Calculated properties

Q: What does DFT (r2SCAN) give for LaRu2Si2N [I4/mmm]?
A: The Ru quadrupolar coupling constant CQ (absolute value) is 140 MHz, the highest Ru NQR frequency is 41.9 MHz, the Si-site Vzz is 0.49 ×10²¹ V/m², the asymmetry parameter of the electric field gradient at Si is 0.00, the N-site Vzz is -0.09 ×10²¹ V/m² and the asymmetry parameter of the electric field gradient at N is 0.00.

Task: estimate the DFT (r2SCAN) result for monoclinic MgPdAu4 [C2/m, No. 12].
Answer: Pd quadrupolar coupling constant CQ (absolute value) 86.1 MHz and highest Pd NQR frequency 25.3 MHz

Task: estimate the r2SCAN+rVV10 result for monoclinic KLiCeSe3 [P2_1/m, No. 11].
Answer: Li quadrupolar coupling constant CQ (absolute value) 0.038 MHz, highest Li NQR frequency 0.021 MHz, Ce-site Vzz 7.21 ×10²¹ V/m² and asymmetry parameter of the electric field gradient at Ce 0.20

Q: What does DFT (r2SCAN) give for CaMn2As2 [I4/mmm]?
A: The Mn quadrupolar coupling constant CQ (absolute value) is 20.9 MHz, the highest Mn NQR frequency is 6.27 MHz, the As-site Vzz is 0.173 ×10²¹ V/m², the asymmetry parameter of the electric field gradient at As is 0.00, the As quadrupolar coupling constant CQ (absolute value) is 1.30 MHz and the highest As NQR frequency is 0.649 MHz.

Task: estimate the DFT (r2SCAN) result for double perovskite Sr2HoNbO6.
Answer: Nb quadrupolar coupling constant CQ (absolute value) 10.1 MHz and highest Nb NQR frequency 1.60 MHz

Q: What does DFT (r2SCAN) give for tetragonal Zr2GaBi3 [P-4m2, No. 115]?
A: The Ga quadrupolar coupling constant CQ (absolute value) is 45.3 MHz and the highest Ga NQR frequency is 22.7 MHz.

Q: What does DFT (r2SCAN) give for trigonal ScPd2AgGa2 [P-3m1, No. 164]?
A: The Pd quadrupolar coupling constant CQ (absolute value) is 84.4 MHz, the highest Pd NQR frequency is 25.3 MHz, the Ag-site Vzz is 2.30 ×10²¹ V/m², the asymmetry parameter of the electric field gradient at Ag is 0.00, the Ga-site Vzz is 9.08 ×10²¹ V/m² and the asymmetry parameter of the electric field gradient at Ga is 0.00.

Q: What does DFT (r2SCAN) give for tetragonal RbNa2Cd2F7 [I4/mmm, No. 139]?
A: The Na quadrupolar coupling constant CQ (absolute value) is 1.87 MHz, the highest Na NQR frequency is 0.937 MHz, the Cd-site Vzz is -1.71 ×10²¹ V/m² and the asymmetry parameter of the electric field gradient at Cd is 0.00.

Q: What does DFT (r2SCAN) give for hexagonal ScNi2Ga [P6_3/mmc, No. 194]?
A: The Ni quadrupolar coupling constant CQ (absolute value) is 9.03 MHz, the highest Ni NQR frequency is 4.52 MHz, the Ga-site Vzz is 10.9 ×10²¹ V/m², the asymmetry parameter of the electric field gradient at Ga is 0.00, the Ga quadrupolar coupling constant CQ (absolute value) is 44.9 MHz and the highest Ga NQR frequency is 22.4 MHz.

Q: What does DFT (r2SCAN) give for tetragonal LaSc2Cu [P4/mmm, No. 123]?
A: The Sc quadrupolar coupling constant CQ (absolute value) is 1.46 MHz, the highest Sc NQR frequency is 0.314 MHz, the Cu-site Vzz is 0.54 ×10²¹ V/m², the asymmetry parameter of the electric field gradient at Cu is 0.00, the Cu quadrupolar coupling constant CQ (absolute value) is 2.89 MHz and the highest Cu NQR frequency is 1.45 MHz.

Task: estimate the r2SCAN+rVV10 result for orthorhombic RbLaCdS3 [Cmcm, No. 63].
Answer: La quadrupolar coupling constant CQ (absolute value) 32.9 MHz, highest La NQR frequency 6.30 MHz, Cd-site Vzz -9.03 ×10²¹ V/m² and asymmetry parameter of the electric field gradient at Cd 0.07

Task: estimate the r2SCAN+rVV10 result for monoclinic FrAgCu2Se2 [C2/m, No. 12].
Answer: Cu quadrupolar coupling constant CQ (absolute value) 39.4 MHz, highest Cu NQR frequency 19.7 MHz, Se-site Vzz 10.0 ×10²¹ V/m² and asymmetry parameter of the electric field gradient at Se 0.29

Task: estimate the r2SCAN+rVV10 result for rhombohedral BiCrTe2 [R-3m, No. 166].
Answer: Cr quadrupolar coupling constant CQ (absolute value) 3.16 MHz, highest Cr NQR frequency 1.58 MHz, Te-site Vzz 10.1 ×10²¹ V/m² and asymmetry parameter of the electric field gradient at Te 0.00

Task: estimate the DFT (r2SCAN) result for monoclinic Mo2CoPt8 [C2/m, No. 12].
Answer: Co quadrupolar coupling constant CQ (absolute value) 54.2 MHz and highest Co NQR frequency 11.5 MHz

Q: What does r2SCAN+rVV10 give for monoclinic C18H14Cl2CoN2 [P2/c, No. 13]?
A: The Co quadrupolar coupling constant CQ (absolute value) is 44.9 MHz, the highest Co NQR frequency is 8.61 MHz, the Cl-site Vzz is 9.38 ×10²¹ V/m², the asymmetry parameter of the electric field gradient at Cl is 0.10, the Cl quadrupolar coupling constant CQ (absolute value) is 18.5 MHz and the highest Cl NQR frequency is 9.28 MHz.

Task: estimate the r2SCAN+U result for triclinic MgSc2VO6 [P1, No. 1].
Answer: V quadrupolar coupling constant CQ (absolute value) 7.91 MHz and highest V NQR frequency 1.69 MHz

Task: estimate the DFT (r2SCAN) result for tetragonal Ca2InSnN [P4/mmm, No. 123].
Answer: N quadrupolar coupling constant CQ (absolute value) 4.18 MHz and highest N NQR frequency 3.14 MHz

Q: What does r2SCAN+rVV10 give for C12H12ClNO5 [P21]?
A: The Cl quadrupolar coupling constant CQ (absolute value) is 68.2 MHz and the highest Cl NQR frequency is 34.2 MHz.

Q: What does DFT (r2SCAN) give for TiZnSb [P4/nmm]?
A: The Zn quadrupolar coupling constant CQ (absolute value) is 11.1 MHz, the highest Zn NQR frequency is 3.34 MHz, the Sb-site Vzz is -10.9 ×10²¹ V/m², the asymmetry parameter of the electric field gradient at Sb is 0.00, the Sb quadrupolar coupling constant CQ (absolute value) is 143 MHz and the highest Sb NQR frequency is 42.9 MHz.

Q: What does DFT (r2SCAN) give for BaCu5In2 [Immm]?
A: The In quadrupolar coupling constant CQ (absolute value) is 267 MHz and the highest In NQR frequency is 44.4 MHz.

Task: estimate the DFT (r2SCAN) result for tetragonal Ca2Rh3PdSb4 [P-4m2, No. 115].
Answer: Pd quadrupolar coupling constant CQ (absolute value) 54.4 MHz and highest Pd NQR frequency 16.3 MHz

Task: estimate the DFT (r2SCAN) result for orthorhombic HfZnSi [Pnma, No. 62].
Answer: Zn quadrupolar coupling constant CQ (absolute value) 8.52 MHz, highest Zn NQR frequency 2.50 MHz, Si-site Vzz 3.40 ×10²¹ V/m² and asymmetry parameter of the electric field gradient at Si 0.01

Task: estimate the DFT (r2SCAN) result for tetragonal TiRh3Zn2 [P4/mmm, No. 123].
Answer: Zn quadrupolar coupling constant CQ (absolute value) 0.687 MHz and highest Zn NQR frequency 0.206 MHz

Q: What does r2SCAN+rVV10 give for triclinic KC4O3SF9 [P-1, No. 2]?
A: The S quadrupolar coupling constant CQ (absolute value) is 4.36 MHz and the highest S NQR frequency is 2.18 MHz.